Calculations on BiSbOS₂ [Ima2] (at the lattice parameters of YBiOS₂) with DFT-HSE06 yield a theoretical minimum direct band gap of 1.771 eV.